When Co substituting for Si at the coincidence interface of B20 CoSi(001) with two sheets of graphene (0.77 nm² per antisite atom, surface-cell ratio 4:15, rotation angle 15°, 0.8% and -3% strain applied to graphene) is calculated with RPBE+D4 (remark: not checked against measurements; an idealized interface, with no sites tried inside the graphene; the interface was relaxed in a higher electronic state), the E_seg at the most stable segregation site, relative to a substitutional site in bulk CoSi (negative if bound) is -0.50 eV.
When S substituting for Co at the coincidence interface of B20 CoSi(001) with Ta-terminated WC-type TaN(0001) (areal solute density 1/1.54 nm⁻², commensurate 8:21 surface cells, θ = 0°, ε(TaN) = -0.5%, -1.5%) is calculated with DFT (PBEsol) (remark: not checked against measurements; an idealized interface, with no sites tried inside the TaN; the interface was relaxed in a higher electronic state; the solute relaxes over 1 Å off that site), the E_seg at the most stable segregation site, relative to a substitutional site in bulk CoSi (negative if bound) is -3.25 eV.
When Si substituting for Co at the coincidence interface of B20 CoSi(001) with TiN(001) (antisite in place of Co, 1.0 Å away from the interface plane, areal density one antisite per 0.77 nm², 4:9 cell matching, rotation angle 0°, TiN in-plane strains of -2.4% and -2.4%) is calculated with r2SCAN meta-GGA (remark: not checked against measurements; an idealized interface, with no sites tried inside the TiN; the host has moments that may be an artifact; the interface was relaxed in a higher electronic state), the segregation energy from substitutional solution in the CoSi bulk (negative when the solute is bound) is -1.69 eV.
We ran r2SCAN meta-GGA on Sb substituting for Si at the coincidence interface of B20 CoSi(001) with O-terminated α-quartz SiO2(0001) (one solute atom per 1.54 nm², matched at 8:7 surface cells, rotated by 0°, SiO2 strained by 2.9% and 1.8%) (remark: not checked against measurements; an idealized interface, with no sites tried inside the SiO2; the partner has distorted; the host has moments that may be an artifact; the interface was relaxed in a higher electronic state) and found that its E_seg at the most stable segregation site, relative to a substitutional site in bulk CoSi (negative if bound) is -2.38 eV.
We ran r2SCAN meta-GGA on Co substituting for Si at the coincidence interface of B20 CoSi(001) with bcc Ta(110) (substituting for Si 1.6 Å from the interface plane, one antisite atom per 1.15 nm², matched at 6:15 surface cells, rotated by 1°, Ta strained by 2.7% and -3.2%) (remark: not checked against measurements; an idealized interface, with no sites tried inside the Ta; a lower structure may exist; the host has moments that may be an artifact; the interface was relaxed in a higher electronic state) and found that its segregation energy from substitutional solution in the CoSi bulk (negative when the solute is bound) is -0.85 eV.
When Co substituting for Si at the coincidence interface of B20 CoSi(001) with Ru(0001) (one antisite atom per 0.96 nm², matched at 5:15 surface cells, rotated by 11.6°, Ru strained by 2.5% and -1.4%) is calculated with DFT (PBEsol) (remark: not checked against measurements; an idealized interface, with no sites tried inside the Ru; the interface was relaxed in a higher electronic state), the E_seg at the most stable segregation site, relative to a substitutional site in bulk CoSi (negative if bound) is -0.52 eV.
When Si substituting for Co at the coincidence interface of B20 CoSi(001) with Ti(0001) (substituting for Co 0.8 Å from the interface plane, one antisite atom per 1.15 nm², matched at 6:15 surface cells, rotated by 0°, Ti strained by 3.4% and -0.5%) is calculated with r2SCAN meta-GGA (remark: not checked against measurements; an idealized interface, with no sites tried inside the Ti; the partner has distorted; a lower, rearranged form isn't counted; may not be fully relaxed; the host has moments that may be an artifact; the interface was relaxed in a higher electronic state; the antisite atom relaxes over 1 Å off that site), the segregation energy from substitutional solution in the CoSi bulk (negative when the solute is bound) is -2.10 eV.